Q: What does DFT (r2SCAN) give for the F-F pair (F off-centre on a vacant Al site) in cubic Al (aluminum) (space group Fm-3m) (108-site supercell, 2.56 Å apart, on lattice sites 2.82 Å apart, sharing no host neighbours, one F beside 2 Al, one F beside 3 Al)?
A: The off-centre shift Δr of F (min. of 2 unique values) is 1.54 Å and the off-center displacement of F (higher of 2 different values) is 1.64 Å.